Crystal; Theory; Segregation free energy at grain boundaries (ΔF_seg) [eV]; Segregation energy at the most favourable site [eV]; Volume change per solute atom [Å3]
Ag alloyed with Zr (T = 450 K); r²SCAN; -0.159; -0.243; 4.83
Sn in Al at 650 K; r²SCAN; -0.686; -0.892; 11.1
Al alloyed with Ag (T = 400 K); r²SCAN; -0.225; -0.273; 1.89
Ni alloyed with Ti (T = 600 K); r²SCAN; -0.404; -0.504; 3.92